According to GGA-PBE, Al<sub>2</sub>As<sub>3</sub>In (space group #44) has a lattice constant a of 4.151 Å, a lattice constant b of 12.45 Å, a lattice constant c of 5.875 Å, a density of 4.306 g/cm³, a mean distance to the nearest neighbour of 2.505 Å and a shortest distance between two atoms of 2.475 Å.

At the MACE-MPA-0 (machine-learned potential) level, the (11-20) face of CrMo<sub>3</sub>N<sub>4</sub> (space group #187) (thickness t = 4.2 Å) shows a surface energy of 2.0 J/m2.